CdZn3S4 (P3m1, No. 156), -1.5% biaxial strain in the (0001) plane by PET-OMat-S+D3(BJ) (machine-learned potential) → E_strained − E_unstrained 3.873 meV per atom, average in-plane stress (tensile positive) -2.019 GPa
SnSi3O8 (P2/m, No. 10), +3.6% shear strain between [010] and [100] by rigid-ion Morse (force field) → E_strained − E_unstrained 3.200 meV per atom, shearing stress 3.383 GPa
Li2MnO2F (Cc), +2% biaxial strain in the (001) plane, other dimensions held by CHGNet 0.3.0 (machine-learned potential) → E_strained − E_unstrained 3.543 meV per atom, average in-plane stress (tensile positive) 2.918 GPa
Sn3Ge5 (Pm, No. 6), +1.5% shear strain between [100] and [010] by MACE-MPA-0+D3(BJ) (machine-learned potential) → E_strained − E_unstrained 0.441 meV per atom, shearing stress 0.352 GPa